Calculations on an In₃Rh₂(0001) slab (P-3m1, #164) (thickness t = 16.4 Å) with r2SCAN+SOC yield a work function of 4.37 eV. Calculations on an AuPd₅Mg₄(110) slab (P4/mmm, #123) (thickness t = 9.1 Å) with mBEEF yield a work function of 4.29 eV.